First-principles data

bare α-quartz SiO2(0001), closed by siloxane bridges, band of the antisymmetric Si-O stretch of O bonded to Hf and two Si (the higher in wavenumber of 2 such; one mode per cell) at the reacting site after the step HfCl4 → HfCl3* + Cl*, 1.4 nm² cell; rev-vdW-DF2 (remark: the product may have lower forms); average bond length for the stretching mode: 1.641 Å
H-terminated Si(100)-(2×1) (one H per dimer atom), band of the Si-H stretch of SiH bonded to three Si (4 modes per cell) at the reacting site before the step Si-H* + SiCl4 → Si-SiCl3* + HCl, 1.2 nm² cell; r²SCAN+rVV10; average bond length for the stretching mode: 1.493 Å; Cartesian force constant of the bonded pair projected onto the bond axis: 16.1 eV/Å²